Calculations on an O atom (neighbours Zn at 2.01 Å (which has 4 O), Zn at 2.01 Å (4 O), In at 2.15 Å (6 O), In at 2.24 Å (6 O); 2.38 Å from the defect) at an O vacancy (charge +2; the missing O was bonded to 2 In and 1 Zn; nearest metals In at 2.0 Å, In at 2.1 Å, Zn at 2.3 Å, Ga at 3.1 Å and Zn at 3.2 Å) in low-density a-InGaZnO4 (ρ = 5.24 g/cm³) (1 eV line broadening, absolute energy scale set by the measured peak of ZnO) with LAK with a full core hole on r2SCAN geometries (remark: not checked against measurements; a learned potential made the glass; includes a lasting rearrangement of the glass) yield a peak cross-section of the O K-edge absorption (1st of 2 peaks) of 1.19 Mb and a peak cross-section of the O K-edge absorption (2nd of 2 peaks) of 0.77 Mb.